Compound & Space group & Case & Functional & Remark & Result \\
\hline
a-In–Ga–Zn–O with cation ratio In:Ga:Zn = 2:1:1 & - & O atom (neighbours Ga at 1.85 Å (which has 3 O), Ga at 1.87 Å (4 O), In at 2.45 Å (5 O); 2.32 Å from the defect) at an O vacancy holding one H (charge 0; as H on metal; the missing O was bonded to 3 In and 1 Ga; nearest metals In at 1.8 Å, In at 2.4 Å, Ga at 2.5 Å, In at 3.5 Å and In at 3.6 Å) & HSE06 on r2SCAN geometries & a learned potential made the glass; this form is never the stable one in HSE06 & net s spin on the atom (in its PAW sphere) 0.004 electrons; net p spin on the atom (in its PAW sphere) 0.074 electrons \\
cyclo[C(C(C)(CH$_{2}$))CHCHC(CH$_{2}$)CHCH] adsorbate on the (0001) surface of ruthenium & - & - & rev-vdW-DF2 & - & net Bader charge on the adsorbate -1.06 e; work function change on adsorption (one adsorbate per 1.59 nm²) -0.73 eV; highest harmonic wavenumber of the adsorbate 3085 cm-1 \\
shandite (Ni$_{3}$Pb$_{2}$S$_{2}$) & - & structure optimized with r2SCAN & r2SCAN+SOC & - & ballistic conductance per area (across the (0001) plane) 0.199 ×10¹⁵ S/m²; ballistic conductance per area (across the (10-10) plane) 0.240 ×10¹⁵ S/m²; ballistic conductance per area (across the (11-20) plane) 0.237 ×10¹⁵ S/m²; ballistic conductance per area (across the (10-11) plane) 0.235 ×10¹⁵ S/m² \\
initially clean α-Al$_{2}$O$_{3}$(0001) surface with 7.3 O atoms per nm² each replaced by 2 Cl & - & removal of one surface atom as AlCl3(g), 1.37 nm² surface cell & HSE06//r2SCAN+rVV10 & not checked against measurements; a rebuilt layer, which a real surface needn't reach; an upper bound & removal energy (at the easiest site found, with any ligands taken from the surface) 0.70 eV \\
gaseous VF5⁻ & - & doublet, anion of: vanadium pentafluoride & ωB97X-D3(BJ) & - & zero-point energy 0.288 eV; lowest harmonic wavenumber 61 cm-1; highest harmonic wavenumber 733 cm-1 \\
monoclinic zirconium oxide & P2$_{1}$/c & complex formed by an Al dopant on a Zr site and an O monovacancy, ground-state structure at each charge state q & r²SCAN & not checked against measurements & lowest principal value of the elastic dipole (positive if it expands the crystal) (charge +1, Fermi level at the valence band top) -12.7 eV; middle principal value of the elastic dipole (positive if it expands the crystal) (charge +1, Fermi level at the valence band top) -5.6 eV; highest principal value of the elastic dipole (positive if it expands the crystal) (charge +1, Fermi level at the valence band top) 1.0 eV \\
Si (elemental silicon) & Fd$\bar{3}$m & ordered substitutional alloy with Ge occupying 1/16 of the Si sites, neutral Si$_{15}$Ge supercell, space group F$\bar{4}$3m & RPBE & - & mean lattice constant a (of the host's cell) 5.514 Å \\
a-InGaZnO$_{4}$ at a low density of 4.75 g/cm³ & - & Ga atom (bonded to 4 O; 2.84 Å from the defect) at interstitial H (charge -1; as H on metal; nearest metals In at 1.7 Å, Ga at 2.8 Å, Ga at 3.5 Å and Zn at 3.7 Å) & LAK on r2SCAN geometries & such values missed their lab check; a learned potential made the glass; usually not the lowest form at this charge; the sign means little, as η is near 1 & quadrupole coupling C_Q of ⁷¹Ga 22.6 MHz \\
a-In–Ga–Zn–O with cation ratio In:Ga:Zn = 1:2:1 & - & In atom (bonded to 6 O; 3.75 Å from the defect) at interstitial H (charge -1; as a hydroxyl; nearest metals Zn at 2.3 Å, Zn at 2.4 Å, Ga at 2.5 Å, In at 2.7 Å and In at 3.0 Å) & r²SCAN & such values missed their lab check, which had only other elements; a learned potential made the glass; metals trap two of the electrons, and in HSE06 such forms are almost never as stable as charge +1; the sign means little, as η is near 1 & quadrupole coupling C_Q of ¹¹⁵In 251 MHz; field-gradient asymmetry η 0.90 \\
gas-phase reaction Cr(dmamp)3 → Cr(dmamp)2 + dmamp & - & dmamp: 1-dimethylamino-2-methyl-2-propoxo & ωB97M(2)//PBE0-D3(BJ) & not checked against measurements & bond dissociation enthalpy at 298 K 312.9 kJ/mol \\
a-Si$_{3}$N$_{4}$ surface at coverages of 4.3 nm⁻² for NH$_{2}$ and 4.3 nm⁻² for NH & - & N atom (bonded to 2 C and Sn, and to Si of the surface) of intact adsorbed Sn(NMe2)4, adsorption density 0.86 nm⁻² & r2SCAN ΔSCF on r2SCAN+rVV10 geometries & not checked against measurements; one small patch, and a learned potential made the glass; the surface is metastable, as it has a lower form; partly dissociated, with a bond stretched by over 18%; a bond of the surface opens & core-level N 1s binding-energy shift (relative to N bonded to 2 C and Sn in gaseous Sn(NMe2)4) 0.23 eV; initial-state part of the N 1s shift (relative to N bonded to 2 C and Sn in gaseous Sn(NMe2)4) 1.35 eV; final-state (screening) part of the N 1s shift (relative to N bonded to 2 C and Sn in gaseous Sn(NMe2)4) -1.12 eV \\
conversion of the ring species cyclo[C(CH$_{2}$CH$_{3}$)CH$_{2}$CH$_{2}$CH$_{2}$CHCH]* to cyclo[C(CH$_{2}$CH$_{3}$)CH$_{2}$CH$_{2}$CHCHCH]* with release of H* onto Mo(111) & - & - & r2SCAN+rVV10//rev-vdW-DF2 & the same calculation in rev-vdW-DF2 missed its lab check & activation barrier from the adsorbed reactant 0.24 eV \\